Calculated properties

amino-functionalized m-HfO2(001) with bridging NH2 at 3.8 per nm² and bridging OH at 3.8 per nm², recoil ejection of O from the surface, O recoil perpendicular to and away from the surface, site 2.63 Å below the outermost atom, 3 O–Hf surface bonds, cell area 1.06 nm², 0 K | RPBE on r2SCAN geometries (remark: not checked against measurements) | frozen-atom removal energy (to take neutral O far away with every atom frozen): 9.06 eV